DFT results

DFT-r2SCAN gives an O atom (bonded to 2 In and 1 Ga; 1.77 Å from the defect) at an O vacancy holding one H (charge -1; as H on metal; the missing O was bonded to 3 In; nearest metals In at 1.9 Å, In at 2.0 Å, In at 2.2 Å, Zn at 3.0 Å and In at 3.1 Å) in non-crystalline InGaZnO4 (remark: such values missed their lab check; a learned potential made the glass; it may ionize in a larger cell; metals trap two of the electrons, and in HSE06 such forms are almost never as stable as charge +1) a nuclear quadrupole coupling constant C_Q of ¹⁷O of -3.83 MHz and an asymmetry ηQ of the quadrupole coupling tensor of 0.71. one-shot HSE06 on r2SCAN+rVV10 orbitals and geometries gives an m-ZrO2 (-101) slab in vacuum (P21/c, 8 cation layers) (NH3 coverage of 1 per 35 Å² on each side) (remark: not checked against measurements; sensitive to the arrangement of H) an ionisation potential shift relative to the clean slab (measured from the bulk valence band maximum, averaged over the two faces) of -1.06 eV. PBEsol at r2SCAN's lattice predicts that N on O's site next to Y on Ti's site in anatase TiO2 [I41/amd] (charge +1, C1 symmetry) has a d(N–O) at the defect of 1.342 angstrom. PBE0-D3(BJ) predicts that gaseous SiF4(AsH3) has a Si-F internuclear separation (center-ligand) of 1.562 angstrom, a Si-As internuclear separation (center-ligand) of 3.820 angstrom, an intrinsic atomic orbital partial charge on the central silicon of 2.15 e and a Bader partial charge on the Si centre of 3.35 e.